{"formula": "C3H6N10O2", "sg": "Pc", "xc": "r2SCAN+rVV10 shifted to the HSE06 gap", "refractive index at long wavelengths": 1.83, "electronic permittivity": 3.35, "refractive index at 589 nm": 1.92, "birefringence at long wavelengths": 0.601, "birefringence at 589 nm": 0.710, "Abbe number": 10}